DFT results

Calculations on Ag₂ScAlO₄ (space group #164) with SevenNet-0 (machine-learned potential) yield a bulk modulus of 129 GPa.

Calculations on CuZr (space group Cm) (-3% biaxial strain in the (010) plane) with r2SCAN meta-GGA yield a calculated electronic band gap of 0.0 eV.

With SevenNet-0+D3(BJ) (machine-learned potential), we obtain for CdZn3S2Se2 (space group Cmm2) (+2.4% biaxial strain in the (100) plane) a cell volume per atom of 23 Å³/atom.

With AM05, we obtain for vacancy-ordered double perovskite Rb₂SnCl₆ (space group #225) (-1.5% uniaxial strain along [110]) a strain energy of 0.372 meV atom⁻¹ and a uniaxial stress (+ tensile, − compressive) of -0.260 GPa.

Calculations on Ta3W2C5 (space group R-3m) (+1.8% shear strain between [1-100] and [11-20]) with GGA-PBEsol yield a density of states within about 0.2 eV of the Fermi energy of 0.329 states/eV per atom, a strain energy of 2.417 meV atom⁻¹ and a tangential stress of 4.031 GPa.

With r2SCAN meta-GGA, we obtain for H₂Mg₂SiO₅ (space group #44) a lattice parameter along the a axis of 8.469 Å, a lattice parameter b of 10.73 Å, a lattice parameter c of 5.065 Å, a mass per unit volume of 2.291 g/cm3, an avg. NN distance rNN of 1.460 Å and a d_min(Si–first shell) of 1.620 Å.

With PET-MAD-S 1.6 (machine-learned potential), we obtain for SrSnNCl (space group R3m) a minimum optical phonon frequency ω_min at the Γ point (imaginary modes negative) of 65.13 cm-1.

With r²SCAN+rVV10, we obtain for CoCu2Al (space group R-3m) a net spin moment of 0.5 μB per atom.